Calculated properties

Calculations on a Cl atom (in Cl3Hf; bonded to Hf, and to Si of the surface; one of 2 alike) of reacted HfCl4 (split into Cl3Hf (on Co and Si) and Cl (on Co and Si)) on clean CoSi$_2$(111) surface with Si–Co–Si trilayer termination (coverage 0.91 per nm²) with RPBE ΔSCF on r2SCAN+rVV10 geometries (remark: its lab check passed, but had no case like this; other products may be lower) yield a core-level Cl 2p3/2 binding energy (from the Fermi level, calibrated to one measured line) of 198.81 eV.
Calculations on a Cl atom (bonded to Zr, and to Hf of the surface; Cl-Zr 2.57 Å, Cl-surface Hf 2.62 Å) of intact adsorbed ZrCl4 on amorphous HfO2 with 6.7 OH per nm² (coverage 0.84 per nm²) with r2SCAN ΔSCF on r2SCAN+rVV10 geometries (remark: its lab check passed, but had no case like this; one small patch, and a learned potential made the glass; a bond of the surface opens) yield a core-level Cl 2p3/2 binding energy (from the vacuum level of the adsorbate-free surface, calibrated to one measured line) of 203.37 eV.
Calculations on a Cl atom (in Cl3Hf; bonded to Hf; one of 3 alike) of the adsorbed product of the step O-H* + HfCl4 → O-HfCl3* + HCl on β-Si$_3$N$_4$(0001) (6.0 OH/nm², 6.0 NH/nm²) (coverage 0.67 per nm²) with r2SCAN ΔSCF on r2SCAN+rVV10 geometries (remark: its lab check passed, but had no case like this; the surface is metastable, as it has a lower form; the product may have lower forms) yield a core-level Cl 2p3/2 binding energy (from the vacuum level of the adsorbate-free surface, calibrated to one measured line) of 205.47 eV.
With r2SCAN ΔSCF on r2SCAN+rVV10 geometries, we obtain for a Cl atom (in CH3Cl2Si; bonded to Si, and to Cu of the surface) of reacted SiMeCl3 (split into CH3Cl2Si (on Cu) and Cl (on Cu)) on bare Cu(111) (coverage 1.14 per nm²) (remark: its lab check passed, but had no case like this; other products may be lower) a core-level Cl 2p3/2 binding energy (from the Fermi level, calibrated to one measured line) of 198.99 eV.
With RPBE ΔSCF on r2SCAN+rVV10 geometries, we obtain for a Cl atom (bonded to Si, and to Co of the surface) of intact adsorbed SiMe3Cl on pristine cobalt (0001) substrate (coverage 1.19 per nm²) (remark: its lab check passed, but had no case like this; at best metastable, as a reacted form is lower) a core-level Cl 2p3/2 binding energy (from the Fermi level, calibrated to one measured line) of 199.69 eV.
Calculations on a Cl atom (bonded to Hf, and to Ru of the surface; one of 2 alike) of intact adsorbed HfCp2Cl2 on (2×2)-O_hcp/Ru(0001) at θ_O = 0.25 (coverage 0.99 per nm²) with RPBE ΔSCF on r2SCAN+rVV10 geometries (remark: its lab check passed, but had no case like this) yield a core-level Cl 2p3/2 binding energy (from the Fermi level, calibrated to one measured line) of 198.43 eV.
With PBEsol ΔSCF on r2SCAN+rVV10 geometries, we obtain for a Cl atom (bonded to Hf) of intact adsorbed HfCl4 on pristine iridium (111) substrate (coverage 0.98 per nm²) (remark: its lab check passed, but had no case like this; a charge-transfer final state, so the main line may lie higher) a core-level Cl 2p3/2 binding energy (from the Fermi level, calibrated to one measured line) of 198.22 eV.
With PBEsol ΔSCF on r2SCAN+rVV10 geometries, we obtain for a Cl atom (in Cl3Hf; bonded to Hf; one of 2 alike) of the adsorbed product of the step O-H* + HfCl4 → O-HfCl3* + HCl on amorphous InGaZnO$_4$ surface at a coverage of 6.9 OH per nm² (coverage 0.86 per nm²) (remark: its lab check passed, but had no case like this; one small patch, and a learned potential made the glass; the surface is metastable, as it has a lower form; the product may have lower forms) a core-level Cl 2p3/2 binding energy (from the vacuum level of the adsorbate-free surface, calibrated to one measured line) of 203.95 eV.
With r2SCAN ΔSCF on r2SCAN+rVV10 geometries, we obtain for a Cl atom (bonded to Zr, and to Ru of the surface; one of 4 alike) of intact adsorbed ZrCl4 on RuAl(110) (clean surface) (coverage 1.00 per nm²) (remark: its lab check passed, but had no case like this) a core-level Cl 2p3/2 binding energy (from the Fermi level, calibrated to one measured line) of 198.50 eV.
With r2SCAN ΔSCF on r2SCAN+rVV10 geometries, we obtain for a Cl atom (bonded to Al of the surface) of reacted SiH2Cl2 (split into ClH2Si (on Al) and Cl (on Al)) on pristine aluminum (111) substrate (coverage 0.91 per nm²) (remark: its lab check passed, but had no case like this; other products may be lower) a core-level Cl 2p3/2 binding energy (from the Fermi level, calibrated to one measured line) of 198.26 eV.
With PBEsol ΔSCF on r2SCAN+rVV10 geometries, we obtain for a Cl atom (bonded to Zr of the surface; accepting 2 H bonds from O) of reacted HCl (split into Cl (on Zr) and H (on O)) on hydroxylated m-ZrO$_2$($\bar{1}$11) slab with 4.5 bridge-bonded OH per nm² of surface (coverage 0.75 per nm²) (remark: its lab check passed, but had no case like this; other products may be lower) a core-level Cl 2p3/2 binding energy (from the vacuum level of the adsorbate-free surface, calibrated to one measured line) of 202.96 eV.
Calculations on a Cl atom (bonded to Al) of intact adsorbed AlMeCl2 on bare Rh(111) (coverage 1.01 per nm²) with RPBE ΔSCF on r2SCAN+rVV10 geometries (remark: its lab check passed, but had no case like this) yield a core-level Cl 2p3/2 binding energy (from the Fermi level, calibrated to one measured line) of 198.37 eV.
Calculations on a Cl atom (in ClMoO2; bonded to Mo) of the adsorbed product of the step Si-H* + MoO2Cl2 → Si-MoO2Cl* + HCl on Si(110), with one H on each top Si atom (coverage 0.80 per nm²) with PBEsol ΔSCF on r2SCAN+rVV10 geometries (remark: its lab check passed, but had no case like this; the product may have lower forms; less sure, as electrons probably drifted into a level that the hole pulls down) yield a core-level Cl 2p3/2 binding energy (from the vacuum level of the adsorbate-free surface, calibrated to one measured line) of 203.96 eV.
Calculations on a Cl atom (in Cl4HOSi2; bonded to Si; one of 4 alike) of the adsorbed product of the step O-Si(SiCl3)Cl2* + H2O → O-Si(SiCl3)Cl(OH)* + HCl (earlier: Si2Cl6 binds at O-H and loses Cl as HCl; SiCl3 = trichlorosilyl) on α-cristobalite SiO2(101) with 4.9 single silanols per nm² (coverage 0.61 per nm²) with r2SCAN ΔSCF on r2SCAN+rVV10 geometries (remark: its lab check passed, but had no case like this; the product may have lower forms) yield a core-level Cl 2p3/2 binding energy (from the vacuum level of the adsorbate-free surface, calibrated to one measured line) of 206.08 eV.
Calculations on a Cl atom (bonded to B, and to Al of the surface; Cl-B 2.08 Å, Cl-surface Al 2.25 Å) of intact adsorbed BCl3 on F-terminated amorphous Al$_2$O$_3$ (7.2 F nm⁻²) (coverage 0.90 per nm²) with r2SCAN ΔSCF on r2SCAN+rVV10 geometries (remark: its lab check passed, but had no case like this; one small patch, and a learned potential made the glass; the surface is metastable, as it has a lower form; partly dissociated, with a bond stretched by over 18%; at best metastable, as a reacted form is lower; a bond of the surface opens) yield a core-level Cl 2p3/2 binding energy (from the vacuum level of the adsorbate-free surface, calibrated to one measured line) of 206.18 eV.
With PBEsol ΔSCF on r2SCAN+rVV10 geometries, we obtain for a Cl atom (bonded to Mo, and to Ta of the surface; one of 2 alike) of intact adsorbed MoO2Cl2 on clean (100) facet of the cubic polymorph of TaN (distorted structure) (coverage 0.65 per nm²) (remark: its lab check passed, but had no case like this; the thin slab distorts; the surface is metastable, as it has a lower form; the slab is probably too thin, so it may be 0.4 eV off) a core-level Cl 2p3/2 binding energy (from the Fermi level, calibrated to one measured line) of 199.23 eV.